[r2SCAN] Y3Ag3Si2Ge [P-62m], (10-10) face, 12.1 Å film: vacuum work function = 2.8 eV